[PBEsol] SnPtS4 (Imma, no. 74), +1.5% shear strain between [100] and [010]: calculated band gap = 0.7 eV